Computed values

dissociative electron attachment to gas-phase TaCl3(OH) yielding rearranged TaCl2(OH)⁻ and Cl by PBE0-D3(BJ)//ωB97X-D3(BJ) (remark: not checked against measurements) → Eth (thermochemical, 0 K) 3.43 eV
4H-carborundum in P63mc, No. 186, Si-site Be neighboring an O interstitial (Be_Si–O_i), 4H polytype, charge 0, Cs symmetry, atom: the defect's Be, with 1 O and 2 C as neighbours by DFT (r2SCAN) → largest principal self-force constant with all other atoms frozen 28.1 eV/Å², self-force constant along the middle principal axis with the rest of the lattice frozen 20.5 eV/Å², on-site IFC (softest axis, other atoms fixed) 5.76 eV/Å²
amorphous oxide with a metal composition of In:Ga:Zn = 5:1:6, O atom (bonded to 2 In, 1 Ga and 1 Zn; 2.54 Å from the defect) at an O vacancy holding one H (charge +1; as H on metal; the missing O was bonded to 3 In and 1 Ga; nearest metals Ga at 1.7 Å, In at 2.4 Å, In at 2.4 Å, In at 2.8 Å and Zn at 3.5 Å) by DFT (r2SCAN) (remark: such values missed their lab check; a learned potential made the glass) → ¹⁷O quadrupole coupling constant (C_Q) 2.90 MHz, quadrupolar asymmetry 0.30
zinc-blende SiGe in F-43m, C on Si's site next to interstitial H, an ordered alloy, net spin 0 μB at charge +1 and 1 μB at charge 0 by DD-r²SCAN (remark: the same atoms are lower as another defect) → donor level (+/0) above Ev 0.08 eV, donor level (+/0) below Ec 1.02 eV
H transfer to the surface (Si3H8* → SiH3SiH2SiH2* + H*) on the Si-terminated (112) slab of tetragonal WSi2 with a preadsorbed F layer of 14.5 atoms nm⁻², in-plane cell area 1.24 nm² by rev-vdW-DF2 (remark: this method missed its lab check on clean surfaces' barriers; the surface itself rearranges; the layer rearranges into a lower form than its reference; the layer has a lower arrangement that the search missed; counts from the reactant's rearranged layer; the top may be too high, as its layer is in a higher form than the reactant's; may include a further rebuilding of the surface) → activation barrier relative to the adsorbed reactant 1.65 eV
rearranged clean β-Si3N4(0001) + 2.7 adsorbed HF per nm², removal of one surface atom as NH3(g), surface area of 1.50 nm² per cell by HSE06//r²SCAN+rVV10 (remark: not checked against measurements; a rebuilt layer, which a real surface needn't reach; an upper bound) → removal energy at the easiest site found, with any ligands taken from the surface 9.92 eV
gaseous C5Me5, name: pentamethylcyclopentadienyl radical by binary-encounter-Bethe (BEB) theory on G0W0 levels//ωB97X-D3(BJ) (remark: not checked against measurements) → σ_ion (total, electron impact, 8 eV) 0.257 Å², σ_ion (total, electron impact, 10 eV) 1.07 Å², σ_ion (total, electron impact, 12 eV) 1.98 Å², σ_ion (total, electron impact, 15 eV) 4.57 Å², σ_ion (total, electron impact, 20 eV) 10.7 Å², σ_ion (total, electron impact, 30 eV) 19.4 Å²
sapphire (aluminum(III) oxide), Al-site C neighboring Al-site Ca (C_Al–Ca_Al), charge -3, spin 1/2, about C1 symmetry, nucleus: O with 1 C at 1.46 Å and 3 Al at 1.88 to 2.07 Å, 1.46 Å from the atom with the most spin by hybrid DFT (HSE06) → smallest-magnitude principal value of the ¹⁷O hyperfine tensor -6.86 MHz, ¹⁷O HFC principal value Aii (second largest in magnitude) -8.42 MHz, ¹⁷O principal hyperfine coupling constant (largest in magnitude) -35.2 MHz, core-polarization contribution to the ¹⁷O isotropic hyperfine coupling constant 5.13 MHz
a-GaZnO (Ga:Zn = 2:1), Ga atom (with a share of the trapped electrons; neighbours O at 1.90, 1.98, 2.03 and 2.18 Å; nearest metal Ga at 2.53 Å; 1.55 Å from the defect) at an O vacancy with one H 2.6 Å away (charge -1; as H on metal; the missing O was bonded to 3 Ga; the metals nearest to the vacant site are Ga at 1.4 Å, Ga at 1.6 Å, Ga at 2.2 Å, Ga at 3.4 Å and Zn at 3.4 Å) by r²SCAN ΔSCF (remark: not checked against measurements; a learned potential made the glass; metals trap two of the electrons; without the cell's charged background, about 0.2 eV higher per unit of positive charge) → gallium 2p core-level binding energy minus its mean value in the film without defects -0.43 eV
amorphous porous organosilicate (SiCOH) with a 2:3 molar ratio of methyl groups to silicon (Si27C18O45H54 structural model), reaction Si-O + CH3OH → Si-OCH3 + H-O of one molecule with one Si-O bond, one site chosen for a low-lying TS, d(Si–O) = 1.61 Å, ∠Si–O–Si = 148°, 4 O on the attacked Si, 2 Si on the leaving O by PBE0-D3(BJ) on r²SCAN+rVV10 geometries (remark: the glass is a bond-switching model) → calculated Eg(Γ) before the molecule arrives 7.77 eV, calculated band gap Eg of the simulation cell (Γ point, pre-reactive complex) 6.64 eV, calculated supercell bandgap at the Γ point in the transition state 7.60 eV, calculated supercell band gap at Γ in the product state 7.69 eV
zinc-blende GaP in F-43m, Cd on Ga's site next to Zn on Ga's site, charge -1, spin 1/2, about Cs symmetry, nucleus: P with 3 Ga at 2.33 to 2.35 Å and 1 Cd at 2.51 Å, 4.07 Å from the atom with the most spin by hybrid DFT (HSE06) → ∫(ρ↑ − ρ↓) dV over the atom's Voronoi cell 0.088 electrons, net s-electron spin within the atom's projector augmented-wave sphere 0.003 electrons, p contribution to the site's PAW-sphere spin magnetisation 0.053 electrons
low-density amorphous InGaZnO4 (5.53 g/cm³), Zn atom (neighbours O at 1.91, 1.99 and 2.06 Å; H at 1.63 Å; nearest metal Zn at 2.71 Å; 1.63 Å from the defect) at an O vacancy holding one H (charge -1; as H on metal; the missing O was bonded to 3 In and 1 Zn; nearest metals Zn at 2.1 Å, In at 2.3 Å, In at 2.5 Å, In at 2.5 Å and In at 2.8 Å) by DFT (r2SCAN) (remark: not checked against measurements; a learned potential made the glass; it may ionize in a larger cell; metals trap two of the electrons, and in HSE06 such forms are almost never as stable as charge +1; without the cell's charged background, about 0.2 eV higher per unit of positive charge; with the core hole its sign may differ) → initial-state Zn 1s core-level binding energy shift relative to the Zn average in the defect-free film 0.63 eV, initial-state ΔBE(Zn 1s) vs. the same atom without the defect 0.10 eV